Relaxed structures from a DFT study of interstitial Ag in Zn2SnO4 (P4122)

They can include metastable forms and reference structures, such as a clean host or a free molecule. Learned potentials proposed many of the starting structures, and made any amorphous part.

A periodic cell (AgO64Sn16Zn32, charge +1), relaxed in r2SCAN:
113
Lattice="6.133 6.133 -8.6148 6.133 -6.133 -8.6148 -6.133 6.133 -8.6148" pbc="T T T"
Zn 4.757 6.114 -23.687
O 4.583 3.192 -21.618
O 4.578 6.058 -21.584
Sn 3.088 4.675 -21.545
Zn 6.162 4.807 -21.539
O 7.729 3.305 -21.417
Zn 4.577 7.67 -20.464
O 2.931 4.506 -19.48
O 6.241 1.563 -19.37
Sn 7.597 3.09 -19.363
O 6.231 4.588 -19.44
O 9.043 1.555 -19.322
O 2.921 7.67 -19.298
Zn 4.647 4.581 -18.344
O 1.482 2.584 -17.451
O 7.717 0.058 -17.269
Sn 3.089 1.316 -17.283
O 7.719 2.918 -17.313
O 1.598 9.112 -17.338
O 4.63 0.024 -17.19
O 10.701 0.034 -17.181
Zn 6.156 1.382 -17.234
Sn 9.218 1.429 -17.234
O 4.556 2.898 -17.173
O 4.548 6.214 -17.188
Sn 3.115 7.675 -17.24
O 1.538 6.413 -17.104
Ag 2.377 4.406 -16.966
O 9.353 1.549 -15.168
O 3.222 1.571 -15.2
Zn 1.313 5.766 -15.207
O 3.222 7.768 -15.152
Zn 4.789 0.003 -15.078
O -0.054 1.534 -15.127
O 6.094 1.558 -15.144
Sn -1.417 3.032 -15.093
Sn 4.719 3.048 -15.083
Zn -1.53 6.12 -15.069
Zn 4.802 6.136 -15.06
O -0.018 7.665 -15.086
Sn -1.405 9.183 -15.059
O 3.238 -1.56 -14.97
O 6.112 -1.555 -15.011
O 6.095 4.547 -15.044
O -0.034 10.679 -15.006
O -0.163 4.597 -14.945
O 3.318 4.625 -14.92
Zn 7.708 1.539 -14.014
Zn 1.579 1.585 -14.034
Zn 1.621 7.932 -13.946
O 1.588 6.06 -13.161
O 4.568 -2.904 -12.992
O 4.621 -0.036 -12.973
O -1.581 3.163 -13.012
O 4.58 3.181 -13.005
Zn 6.15 4.737 -12.95
O -1.582 6.051 -12.973
O 4.594 6.073 -12.958
O 7.723 -2.951 -12.891
Sn 3.111 -1.373 -12.897
Zn 6.163 -1.371 -12.916
O 7.731 -0.075 -12.879
O 1.603 -0.012 -12.86
O 7.712 3.173 -12.851
Zn -0.049 4.715 -12.869
Sn 3.121 4.689 -12.883
O 1.602 3.225 -12.839
Zn -1.53 7.667 -11.865
Zn 4.553 7.693 -11.87
Zn 4.6 1.565 -11.845
Sn 7.551 -3.179 -10.857
O -3.182 4.511 -10.875
O 6.18 4.525 -10.855
O 2.966 -1.561 -10.832
O 6.254 -1.59 -10.805
Zn 1.403 0.022 -10.771
Zn 7.534 -0.009 -10.804
Sn 1.444 3.064 -10.777
Sn 7.573 3.054 -10.788
O 0.091 4.589 -10.842
O 2.908 4.605 -10.843
O 6.218 1.536 -10.721
O 0.063 1.577 -10.71
O 2.952 1.602 -10.687
Zn 1.389 6.133 -10.719
O -3.169 7.637 -10.748
Zn 4.628 -1.556 -9.673
Zn -1.545 4.572 -9.726
Zn 4.595 4.571 -9.701
O 1.574 0.062 -8.671
Zn 6.084 1.471 -8.666
O 1.596 2.937 -8.707
O -4.533 6.066 -8.72
Zn 6.14 -4.873 -8.641
O 4.576 0.075 -8.556
Zn 0.015 1.371 -8.614
Sn 3.069 1.439 -8.623
O 4.556 -3.216 -8.544
O 4.575 2.93 -8.523
O -1.523 2.968 -8.527
Zn 1.571 -1.568 -7.547
Zn -4.547 4.559 -7.508
Zn 1.589 4.574 -7.531
O 3.22 1.574 -6.551
O -0.048 1.565 -6.524
O 3.192 -1.622 -6.388
Sn -1.391 3.092 -6.442
O 3.237 4.537 -6.381
Zn 1.566 1.52 -5.394
Sn 3.067 -1.476 -4.32
O 1.576 -0.097 -4.284
Zn 1.373 -0.051 -2.188
O 0.038 1.481 -2.194

A periodic cell (AgO64Sn16Zn32, charge +4, net moment 1 μB), relaxed in HSE06:
113
Lattice="6.133 6.133 -8.6148 6.133 -6.133 -8.6148 -6.133 6.133 -8.6148" pbc="T T T"
O 6.086 4.605 -23.62
Zn 4.801 6.174 -23.647
O 4.571 3.287 -21.67
O 4.574 6.103 -21.566
Sn 3.084 4.751 -21.541
Zn 6.14 4.761 -21.505
O 7.728 3.2 -21.394
O 2.94 4.542 -19.477
Sn 7.655 3.14 -19.358
O 6.239 4.557 -19.39
O 2.989 1.536 -19.259
O 2.923 7.712 -19.255
O 9.099 1.625 -19.232
O 6.339 1.54 -19.087
Zn 4.589 4.616 -18.348
O 1.576 0.064 -17.252
O 1.657 2.953 -17.301
O 7.815 3.013 -17.26
O 1.526 6.182 -17.267
O 1.585 9.053 -17.294
O 10.709 0.087 -17.152
O 7.704 0.183 -17.159
Zn 0.022 1.397 -17.193
Sn 3.021 1.429 -17.171
Sn 9.31 1.508 -17.186
Sn 3.021 7.517 -17.182
Ag 6.213 1.51 -17.109
O 4.654 2.842 -17.091
O 4.518 6.149 -17.142
Zn 1.547 4.603 -16.119
Zn 1.554 10.689 -16.132
O 3.26 1.545 -15.146
O 6.071 1.532 -15.122
O -0.029 1.619 -15.111
O 9.374 1.642 -15.136
Zn -1.375 6.147 -15.142
Zn 4.697 6.109 -15.051
O -0.106 7.721 -15.102
O 3.165 7.701 -15.124
Sn -1.412 9.27 -15.111
O 3.21 -1.563 -14.962
O 6.015 -1.571 -14.99
O 9.335 -1.532 -14.984
Zn 4.688 -0.031 -14.97
Sn -1.395 3.104 -15.034
Sn 4.666 3.084 -14.979
O 6.059 4.535 -14.971
O -0.064 4.62 -14.97
O 3.189 4.521 -14.948
Zn 1.511 7.695 -13.975
Zn 7.782 1.545 -13.937
Zn 1.548 1.56 -13.927
O 4.556 -2.907 -12.973
O -1.551 3.246 -12.974
O 4.534 3.195 -12.959
Sn 3.055 -1.419 -12.89
Zn 6.08 -1.336 -12.882
O 7.678 -0.097 -12.875
O 4.535 -0.037 -12.93
Zn 0.045 4.731 -12.932
Sn 3.068 4.703 -12.884
Zn 6.128 4.765 -12.876
O 4.559 6.062 -12.934
O 7.938 -3.108 -12.789
O 1.567 -0.06 -12.828
O 1.578 3.232 -12.772
O 7.713 3.184 -12.806
O 1.565 6.077 -12.811
O -1.643 6.121 -12.748
Zn -2.598 7.858 -12.611
Zn -1.561 1.566 -11.809
Zn 4.548 1.561 -11.76
Zn -1.297 6.48 -10.855
O 6.225 -1.579 -10.846
O 2.964 -1.542 -10.828
O -3.19 4.529 -10.831
O 2.918 4.582 -10.805
O 6.214 4.556 -10.806
O 0.03 4.67 -10.762
Zn 1.621 6.151 -10.758
O 6.237 -4.546 -10.674
Sn 7.585 -3.048 -10.737
Zn 7.519 0.005 -10.747
Zn 1.387 0.052 -10.744
O 0.047 1.627 -10.668
O 6.199 1.561 -10.694
Sn 7.559 3.045 -10.732
Sn 1.416 3.106 -10.712
O 2.889 1.623 -10.631
Zn 4.615 -1.504 -9.681
Zn -1.598 4.26 -9.659
Zn 4.604 4.589 -9.664
O -1.585 6.188 -8.786
O 1.57 2.981 -8.662
O 1.559 0.111 -8.614
O 4.535 0.108 -8.561
Zn -0.046 1.339 -8.601
Zn 6.117 1.397 -8.604
Sn 3.045 1.478 -8.578
O 4.614 -3.149 -8.485
O 4.533 2.95 -8.517
O -1.602 2.832 -8.448
Zn 1.568 -1.456 -7.447
Zn 1.532 4.551 -7.438
O -0.148 1.543 -6.514
O 3.214 1.605 -6.477
Sn -1.487 3.044 -6.403
O 3.249 -1.525 -6.322
Zn 1.424 1.486 -5.489
Sn 3.047 -1.492 -4.285
O 1.621 -0.049 -4.23
Zn -1.511 1.571 -3.212
Zn 1.345 -0.017 -2.107

A periodic cell (AgO64Sn16Zn32, charge +3, net moment 2 μB), relaxed in HSE06 with forces of up to 0.22 eV/Å left:
113
Lattice="6.133 6.133 -8.6148 6.133 -6.133 -8.6148 -6.133 6.133 -8.6148" pbc="T T T"
O 6.093 4.601 -23.619
Zn 4.8 6.171 -23.649
O 4.572 3.284 -21.671
O 4.576 6.099 -21.562
Sn 3.084 4.748 -21.536
Zn 6.141 4.757 -21.496
O 7.737 3.212 -21.411
O 2.933 4.548 -19.475
Sn 7.64 3.113 -19.368
O 6.233 4.557 -19.385
O 2.975 1.546 -19.265
O 2.924 7.716 -19.251
O 6.367 1.536 -19.246
O 9.129 1.633 -19.238
Zn 4.58 4.589 -18.314
O 1.613 2.949 -17.304
O 7.79 2.971 -17.268
O 1.531 6.188 -17.258
O 1.584 9.061 -17.29
O 1.593 0.079 -17.249
O 7.804 0.085 -17.217
Zn 0.028 1.408 -17.189
Sn 3.036 1.465 -17.167
Sn 9.301 1.48 -17.188
Sn 3.025 7.533 -17.181
O 10.743 0.087 -17.148
Ag 6.213 1.485 -17.125
O 4.545 2.929 -17.078
O 4.521 6.17 -17.144
Zn 1.548 4.595 -16.117
O 3.239 1.542 -15.134
O -0.034 1.616 -15.097
O 9.362 1.627 -15.131
Zn -1.378 6.14 -15.134
Zn 4.695 6.112 -15.053
O -0.104 7.715 -15.099
O 3.166 7.716 -15.125
Sn -1.409 9.268 -15.109
O 6.029 -1.565 -14.989
O 3.221 -1.544 -14.963
O 9.345 -1.539 -14.978
Zn 4.718 0.002 -14.953
O 6.04 1.552 -15.004
Sn -1.413 3.09 -15.04
Sn 4.673 3.08 -14.995
O -0.074 4.61 -14.971
O 6.06 4.551 -14.973
O 3.185 4.531 -14.944
Zn 1.516 7.693 -13.961
Zn 1.554 1.56 -13.927
Zn 7.739 1.551 -13.942
O 4.565 -2.902 -12.978
O -1.558 3.241 -12.978
O 4.533 3.209 -12.96
Sn 3.058 -1.423 -12.887
Zn 6.085 -1.332 -12.881
O 7.684 -0.098 -12.862
O 4.533 -0.045 -12.906
Zn 0.046 4.727 -12.929
Sn 3.073 4.697 -12.889
Zn 6.125 4.762 -12.877
O 4.562 6.065 -12.938
O 7.935 -3.107 -12.79
O 1.568 -0.063 -12.825
O 1.576 3.226 -12.768
O 7.709 3.19 -12.792
O -1.653 6.113 -12.756
O 1.573 6.063 -12.824
Zn -2.596 7.858 -12.604
Zn -1.56 1.567 -11.809
Zn 4.552 1.574 -11.771
Zn -1.278 6.513 -10.859
O 2.952 -1.551 -10.824
O 6.216 -1.574 -10.839
O -3.191 4.535 -10.828
O 0.029 4.647 -10.774
O 2.926 4.568 -10.817
O 6.215 4.561 -10.799
O 6.239 -4.546 -10.684
Sn 7.579 -3.043 -10.737
Zn 1.384 0.037 -10.737
Zn 7.522 0.006 -10.743
O 0.049 1.616 -10.67
O 6.2 1.565 -10.689
Sn 1.421 3.096 -10.709
Sn 7.563 3.051 -10.727
Zn 1.616 6.153 -10.742
O 2.896 1.613 -10.633
Zn 4.6 -1.519 -9.678
Zn 4.597 4.595 -9.661
Zn -1.595 4.299 -9.643
O -1.576 6.218 -8.805
O 1.566 2.961 -8.659
O 1.563 0.097 -8.609
O 4.535 0.104 -8.559
Zn -0.039 1.343 -8.602
Zn 6.117 1.394 -8.601
Sn 3.043 1.474 -8.583
O 4.597 -3.157 -8.483
O 4.533 2.946 -8.515
O -1.601 2.849 -8.449
Zn 1.561 -1.494 -7.464
Zn -4.568 4.575 -7.516
Zn 1.547 4.567 -7.462
O -0.146 1.551 -6.516
O 3.217 1.597 -6.479
Sn -1.48 3.061 -6.406
O 3.241 -1.532 -6.322
Zn 1.425 1.485 -5.488
Sn 3.041 -1.499 -4.284
O 1.62 -0.049 -4.229
Zn -1.512 1.572 -3.216
Zn 1.352 -0.013 -2.099

A periodic cell (AgO64Sn16Zn32, charge +2, net moment 1 μB), relaxed in HSE06 with forces of up to 0.18 eV/Å left:
113
Lattice="6.133 6.133 -8.6148 6.133 -6.133 -8.6148 -6.133 6.133 -8.6148" pbc="T T T"
Zn 4.714 6.115 -23.708
O 4.519 3.187 -21.643
Zn 6.135 4.765 -21.603
O 4.538 6.061 -21.604
O 7.717 3.18 -21.508
Zn 4.571 7.673 -20.455
Sn 7.555 3.024 -19.457
O 2.939 4.54 -19.489
O 6.233 4.553 -19.535
O 2.944 1.567 -19.279
O 6.183 1.558 -19.342
O 9.063 1.594 -19.302
O 2.927 7.75 -19.295
Zn 4.692 4.551 -18.45
O 7.687 2.929 -17.376
O 7.688 0.061 -17.305
O 1.743 3.021 -17.343
O 1.657 6.256 -17.319
O 1.574 9.086 -17.314
O 1.571 0.113 -17.248
O 4.583 0.084 -17.186
O 10.647 0.068 -17.182
Sn 3.098 1.434 -17.217
Zn 6.145 1.389 -17.24
Sn 9.159 1.438 -17.241
O 4.442 6.106 -17.18
Sn 3.097 7.673 -17.246
O 4.51 3.017 -17.1
Ag 0.162 4.59 -16.941
Zn 2.747 4.697 -16.721
Zn 7.664 4.557 -16.162
O 9.267 1.542 -15.169
O -0.121 1.592 -15.159
O 3.233 1.587 -15.163
O -0.109 7.68 -15.154
O 3.222 7.721 -15.186
Zn 4.759 -0.015 -15.086
O 6.081 1.54 -15.134
Sn -1.461 9.193 -15.082
O -0.097 10.69 -15.053
Sn -1.568 3.008 -15.004
Sn 4.755 3.036 -15.005
O 6.094 4.55 -14.984
Zn 4.801 6.138 -14.998
Zn -1.508 6.173 -14.985
O -0.239 4.556 -14.941
O 3.332 4.553 -14.925
Zn 7.663 1.545 -13.96
Zn 1.537 1.593 -14.046
Zn 1.543 7.646 -14.04
O 4.568 -2.911 -13.007
Sn 3.038 -1.442 -12.997
Zn 6.125 -1.398 -12.968
O -1.634 3.192 -12.973
O 4.55 3.191 -12.966
Sn 9.196 -1.448 -12.941
O 1.566 -0.059 -12.944
O 4.57 -0.105 -12.949
Zn -0.018 4.739 -12.885
Sn 3.056 4.681 -12.896
Zn 6.118 4.755 -12.876
O -1.604 6.041 -12.936
O 1.561 6.045 -12.878
O 4.551 6.059 -12.927
O 7.669 -2.912 -12.821
O 7.678 -0.101 -12.847
O 1.568 3.202 -12.833
O 7.687 3.194 -12.803
Zn -1.565 7.679 -11.854
Zn 4.566 1.537 -11.829
O 2.836 -1.576 -10.951
Sn 7.612 -3.11 -10.793
Zn 1.381 0.012 -10.829
Zn 7.552 0.06 -10.818
Sn 1.422 3.05 -10.775
Sn 7.547 3.084 -10.759
O 0.058 4.542 -10.822
O 2.904 4.534 -10.849
O -3.23 4.559 -10.829
O 6.189 4.576 -10.781
Zn 1.369 6.109 -10.774
O 6.2 -4.539 -10.656
O 0.053 1.546 -10.703
O 2.91 1.56 -10.678
O 6.197 1.572 -10.687
O 6.236 -1.579 -10.57
Zn 4.311 -1.556 -9.807
Zn -1.554 4.591 -9.701
Zn 4.542 4.569 -9.691
O 1.557 0.047 -8.686
O 1.568 2.912 -8.718
Zn 6.087 -4.817 -8.601
O 4.533 0.047 -8.588
Zn -0.003 1.349 -8.616
Sn 3.033 1.436 -8.617
Zn 6.107 1.478 -8.615
O 4.475 -3.172 -8.496
O -1.537 2.929 -8.529
O 4.517 2.914 -8.523
Zn 1.547 4.567 -7.569
Zn -4.59 4.598 -7.538
O 3.178 1.566 -6.554
O -0.067 1.555 -6.529
Sn -1.425 3.058 -6.458
O -2.911 4.544 -6.414
O 3.18 4.532 -6.376
O -0.068 4.55 -6.428
O 3.126 -1.605 -6.326
Zn 1.54 1.536 -5.374
Sn 3.022 -1.443 -4.269
O 1.551 -0.055 -4.214
Zn -1.551 1.559 -3.218
Zn 1.378 -0.003 -2.117

A periodic cell (AgO64Sn16Zn32, charge +1), relaxed in HSE06 with forces of up to 0.13 eV/Å left:
113
Lattice="6.133 6.133 -8.6148 6.133 -6.133 -8.6148 -6.133 6.133 -8.6148" pbc="T T T"
Zn 4.734 6.133 -23.752
O 6.029 4.584 -23.621
O 4.527 3.223 -21.629
Zn 6.188 4.708 -21.592
O 7.724 3.163 -21.44
O 4.544 6.048 -21.288
O 2.822 4.614 -19.541
O 6.315 4.599 -19.515
Sn 7.563 3.037 -19.369
O 6.199 1.55 -19.338
O 9.046 1.558 -19.282
Zn 4.837 5.758 -19.254
O 2.919 7.771 -19.299
O 2.912 1.58 -19.246
Ag 3.75 4.414 -17.492
O 4.593 6.413 -17.367
O 1.511 0.041 -17.263
O 7.699 0.051 -17.274
O 1.585 2.909 -17.294
O 7.716 2.922 -17.315
O 1.59 6.226 -17.266
O 1.539 9.1 -17.326
O 10.673 0.075 -17.197
Sn 3.043 1.328 -17.174
Zn 6.119 1.275 -17.206
Sn 9.177 1.439 -17.228
Sn 3.024 7.674 -17.222
O 4.523 -0.052 -17.132
O 4.636 2.592 -16.993
Zn 7.63 4.577 -16.172
Zn 1.473 4.591 -16.106
Zn 1.542 10.709 -16.121
O 9.347 1.561 -15.15
O 3.21 7.673 -15.172
O 3.165 1.51 -15.105
O -0.125 1.57 -15.087
Sn -1.477 3.087 -15.095
Zn -1.416 6.154 -15.071
O -0.082 7.719 -15.129
Sn -1.455 9.2 -15.067
O 9.354 -1.532 -14.987
Zn 4.75 -0.053 -15.047
O 6.075 1.488 -15.032
Sn 4.702 2.954 -14.986
O 3.197 4.5 -14.971
O 5.998 4.532 -15.039
O -0.118 4.581 -15.021
Zn 4.729 6.123 -15.031
Zn 1.525 1.532 -13.983
Zn 7.699 1.551 -13.976
Zn 1.549 7.668 -13.996
O 4.548 -2.965 -13.004
Sn 9.151 -1.452 -12.954
O 4.533 3.179 -12.963
O -1.605 3.297 -13.049
O 4.528 6.043 -12.958
O -1.613 6.105 -12.979
Sn 3.071 -1.481 -12.911
Zn 6.12 -1.406 -12.898
O 1.595 -0.094 -12.879
O 4.555 -0.109 -12.943
O 7.683 -0.076 -12.888
Sn 3.043 4.667 -12.915
Zn -0.034 4.796 -12.918
Zn 6.103 4.752 -12.926
O 1.558 6.044 -12.882
O 7.698 -2.954 -12.828
O 1.557 3.189 -12.831
O 7.704 3.222 -12.842
Zn -1.611 1.797 -11.9
Zn 4.574 1.517 -11.834
Zn -1.578 7.716 -11.811
Zn 4.56 7.667 -11.827
O 2.947 -1.623 -10.853
O 2.897 4.535 -10.859
O -3.234 4.564 -10.884
Sn 7.555 -3.086 -10.759
O 6.186 -1.594 -10.798
Zn 1.542 -0.007 -10.781
Zn 7.473 -0.001 -10.782
O 0.033 1.538 -10.763
Sn 1.415 3.053 -10.785
Sn 7.538 3.087 -10.786
O 0.046 4.538 -10.833
O 6.173 4.567 -10.829
Zn 1.377 6.119 -10.774
O 6.187 -4.569 -10.704
O 2.917 1.583 -10.669
O 6.199 1.571 -10.71
Zn 4.57 -1.561 -9.681
Zn -1.583 4.559 -9.714
Zn 4.551 4.579 -9.702
O 1.569 0.087 -8.671
O 1.563 2.932 -8.717
Zn 6.11 -4.74 -8.611
O 4.552 0.079 -8.56
Sn 3.064 1.449 -8.605
Zn 6.118 1.384 -8.615
Zn 0.052 1.474 -8.565
O 4.54 -3.212 -8.522
O 4.529 2.943 -8.512
O -1.604 2.975 -8.497
Zn 1.533 4.579 -7.53
O 3.179 1.611 -6.552
O -0.097 1.542 -6.507
O 3.162 -1.571 -6.386
Sn -1.45 3.051 -6.442
O -0.063 4.516 -6.381
O -2.952 4.502 -6.347
Zn 1.53 1.561 -5.383
Sn 3.021 -1.385 -4.332
O 1.519 -0.052 -4.26
Zn 1.353 0.001 -2.15

A periodic cell (AgO64Sn16Zn32, net moment 1 μB), relaxed in HSE06 with forces of up to 0.13 eV/Å left:
113
Lattice="6.133 6.133 -8.6148 6.133 -6.133 -8.6148 -6.133 6.133 -8.6148" pbc="T T T"
Zn 4.734 6.133 -23.749
O 6.031 4.583 -23.62
O 4.525 3.223 -21.63
Zn 6.186 4.711 -21.59
O 7.722 3.166 -21.438
O 4.544 6.049 -21.296
O 2.819 4.614 -19.546
O 6.309 4.601 -19.514
Sn 7.56 3.037 -19.368
O 6.197 1.549 -19.336
O 9.047 1.558 -19.284
Zn 4.832 5.759 -19.25
O 2.919 7.77 -19.298
O 2.913 1.578 -19.247
Ag 3.737 4.41 -17.498
O 4.599 6.413 -17.352
O 1.512 0.038 -17.264
O 7.701 0.05 -17.277
O 1.581 2.906 -17.293
O 7.717 2.921 -17.314
O 1.588 6.227 -17.266
O 1.54 9.099 -17.328
O 10.676 0.074 -17.195
Sn 3.045 1.328 -17.173
Zn 6.122 1.272 -17.205
Sn 9.18 1.438 -17.227
Sn 3.027 7.673 -17.219
O 4.524 -0.053 -17.13
O 4.643 2.588 -16.993
Zn 7.633 4.576 -16.171
Zn 1.469 4.592 -16.104
Zn 1.543 10.706 -16.122
O 9.347 1.561 -15.15
O 3.21 7.676 -15.168
O 3.164 1.507 -15.103
O -0.122 1.569 -15.089
Sn -1.476 3.085 -15.098
Zn -1.416 6.156 -15.071
O -0.077 7.716 -15.129
Sn -1.45 9.196 -15.07
O 9.355 -1.536 -14.99
Zn 4.75 -0.054 -15.046
O 6.08 1.484 -15.033
Sn 4.705 2.95 -14.988
O 3.197 4.499 -14.973
O 6.002 4.53 -15.037
O -0.119 4.582 -15.017
Zn 4.731 6.121 -15.039
Zn 1.525 1.532 -13.982
Zn 7.701 1.552 -13.974
Zn 1.551 7.671 -13.995
O 4.547 -2.963 -13.003
Sn 9.147 -1.448 -12.956
O 4.533 3.18 -12.965
O -1.605 3.298 -13.05
O 4.53 6.042 -12.963
O -1.613 6.105 -12.98
Sn 3.07 -1.479 -12.91
Zn 6.119 -1.405 -12.899
O 1.594 -0.093 -12.877
O 4.555 -0.108 -12.945
O 7.678 -0.074 -12.887
Sn 3.041 4.669 -12.915
Zn -0.033 4.795 -12.918
Zn 6.105 4.751 -12.926
O 1.557 6.046 -12.88
O 7.695 -2.953 -12.829
O 1.556 3.19 -12.834
O 7.703 3.222 -12.844
Zn -1.613 1.798 -11.902
Zn 4.573 1.518 -11.834
Zn -1.579 7.716 -11.813
Zn 4.559 7.666 -11.831
O 2.945 -1.622 -10.852
O 2.899 4.536 -10.858
O -3.233 4.567 -10.881
Sn 7.552 -3.086 -10.759
O 6.182 -1.593 -10.8
Zn 1.538 -0.005 -10.779
Zn 7.472 -0.001 -10.781
O 0.032 1.539 -10.76
Sn 1.414 3.055 -10.787
Sn 7.538 3.091 -10.79
O 0.045 4.542 -10.835
O 6.17 4.569 -10.83
Zn 1.377 6.119 -10.776
O 6.184 -4.572 -10.705
O 2.918 1.582 -10.67
O 6.196 1.572 -10.708
Zn 4.569 -1.561 -9.681
Zn -1.582 4.559 -9.714
Zn 4.551 4.579 -9.7
O 1.568 0.086 -8.671
O 1.566 2.932 -8.717
Zn 6.111 -4.74 -8.61
O 4.554 0.076 -8.558
Sn 3.067 1.445 -8.604
Zn 6.118 1.385 -8.614
Zn 0.054 1.477 -8.565
O 4.54 -3.212 -8.524
O 4.532 2.941 -8.515
O -1.603 2.977 -8.497
Zn 1.535 4.576 -7.53
O -0.094 1.543 -6.506
O 3.179 1.609 -6.55
O 3.162 -1.57 -6.384
Sn -1.448 3.052 -6.443
O -0.062 4.518 -6.381
O -2.951 4.504 -6.346
Zn 1.531 1.562 -5.383
Sn 3.017 -1.384 -4.327
O 1.517 -0.05 -4.258
Zn 1.354 0 -2.149

A periodic cell (AgO64Sn16Zn32, charge -1), relaxed in HSE06 with forces of up to 0.21 eV/Å left:
113
Lattice="6.133 6.133 -8.6148 6.133 -6.133 -8.6148 -6.133 6.133 -8.6148" pbc="T T T"
Zn 4.789 6.127 -23.682
O 4.572 3.178 -21.623
O 4.583 6.031 -21.574
Sn 3.099 4.652 -21.501
Zn 6.166 4.731 -21.534
O 7.739 3.19 -21.447
Zn 4.599 7.664 -20.46
O 6.241 1.538 -19.363
Sn 7.595 3.04 -19.385
O 2.949 4.515 -19.445
O 6.237 4.543 -19.447
O 2.895 1.581 -19.284
O 9.091 1.579 -19.28
O 2.942 7.743 -19.312
Zn 4.636 4.51 -18.299
O 1.017 3.249 -17.389
O 1.502 6.359 -17.418
Sn 3.21 1.18 -17.278
Zn 6.227 1.29 -17.267
O 7.752 2.906 -17.324
Sn 3.08 7.596 -17.26
O 1.595 9.098 -17.347
O 10.745 0.091 -17.171
Sn 9.236 1.439 -17.227
Zn 0.043 1.451 -17.201
O 4.844 2.785 -17.209
O 4.541 6.185 -17.211
Ag 2.774 3.478 -16.232
Zn 1.007 5.116 -16.139
Zn 1.569 10.692 -16.135
O 9.381 1.534 -15.152
O 3.158 7.807 -15.217
O 3.343 1.345 -15.119
O 6.247 1.417 -15.094
O -0.05 1.589 -15.092
Zn 4.692 6.093 -15.095
O -0.083 7.68 -15.134
Sn -1.432 9.193 -15.064
O 9.356 -1.604 -14.961
Zn 4.825 -0.089 -15.048
Sn 4.969 2.919 -15.035
Sn -1.466 3.047 -15.039
O 6.117 4.583 -15.004
Zn -1.536 6.186 -15.011
O -0.057 10.676 -15.015
O -0.237 4.628 -14.872
O 2.88 5.131 -14.921
Zn 1.632 1.519 -14.023
Zn 1.565 7.661 -13.988
Zn 7.82 1.514 -13.931
O 4.554 -2.955 -13.034
O 4.592 -0.103 -12.958
O -1.62 3.185 -12.987
O 4.547 3.236 -13.035
Sn 3.032 4.729 -12.957
O 4.557 6.072 -12.952
Sn 3.093 -1.46 -12.926
Zn 6.159 -1.421 -12.949
O 1.598 -0.095 -12.872
O 7.755 -0.107 -12.854
O 1.615 3.187 -12.86
Zn -0.035 4.796 -12.852
Zn 6.104 4.791 -12.902
O -1.629 6.077 -12.924
O 7.736 -2.949 -12.815
O 7.711 3.193 -12.83
O 1.527 6.099 -12.777
Zn 4.571 1.558 -11.893
Zn -1.558 7.696 -11.805
O 2.947 -1.603 -10.865
O 6.162 -1.526 -10.921
O 2.951 4.528 -10.88
O -3.199 4.55 -10.856
Zn 1.411 -0.026 -10.781
Zn 7.472 0.027 -10.831
O 6.185 1.621 -10.765
Sn 1.48 3.035 -10.806
Sn 7.578 3.087 -10.779
O 0.105 4.514 -10.834
O 6.202 4.57 -10.825
Zn 1.43 6.108 -10.752
O 6.187 -4.558 -10.74
Sn 7.531 -3.036 -10.741
O 0.1 1.549 -10.732
O 2.956 1.561 -10.686
Zn -1.519 4.449 -9.758
Zn 4.605 -1.567 -9.7
Zn 4.581 4.612 -9.704
O 1.587 0.059 -8.679
Zn 6.079 1.527 -8.677
O 1.603 2.909 -8.732
O -4.583 6.162 -8.681
O 1.651 6.156 -8.676
O 4.581 0.08 -8.554
Zn 0.004 1.346 -8.627
Sn 3.07 1.431 -8.627
O -1.432 6.022 -8.595
O 4.473 -3.161 -8.472
O -1.539 2.884 -8.541
O 4.54 2.947 -8.517
Zn 1.578 -1.571 -7.563
Zn 1.596 4.539 -7.541
O 3.18 1.592 -6.558
O -0.092 1.523 -6.52
Sn -1.437 3.036 -6.47
O -2.904 4.527 -6.376
O -0.022 4.487 -6.409
O 3.165 -1.598 -6.342
Zn 1.519 1.548 -5.366
Sn 3.041 -1.449 -4.293
O 1.559 -0.073 -4.247
Zn -1.558 1.557 -3.236
Zn 1.336 0.028 -2.168
